First-principles data

gas-phase dissociation V(NEtMe)4 → V(NEtMe)3 + NEtMe by ωB97M-V//ωB97X-D3(BJ) (remark: not checked against measurements) -> bond dissociation energy (BDE) at 0 K 2.77 eV
the gas-phase dissociation LaCl3(OH2) → LaCl2(OH2) + Cl by ωB97M-V//ωB97X-D3(BJ) (remark: not checked against measurements) -> bond dissociation energy (BDE) at 0 K 5.59 eV